First-principles data

HSE06 run on ZnO, zinc divacancy (V_Zn–V_Zn) finished: metastable charge-state transition level (−3/−2) referenced to the VBM = 1.57 eV, metastable charge-state transition level (−3/−2) under the CBM = 0.96 eV
r2SCAN run on monoclinic BiTeO4 in C2, neutral Te-site vacancy (V_Te), Te-rich growth conditions, 4c site at fractional coordinates (0.23, 0.63, 0.64) finished: change in total magnetic moment = 0.0 Bohr magnetons
r2SCAN+rVV10 run on monoclinic BaSrCa2Te4 (3 1 -1) surface in P2/m, BaCaTe2 (out of BaSrCa2Te4) termination above BaSrCa2Te4, from the bulk band edges finished: ionization energy = 4.5 eV
DD-RSH-CAM run on BaCa2(CO3)2F2 in Cmcm, F on O's site, site 16h at 0.2 0.16 0.13 finished: charge-state transition level (−1/+1) referenced to the VBM = 5.73 eV, charge-state transition level (−1/+1) under the CBM = 4.21 eV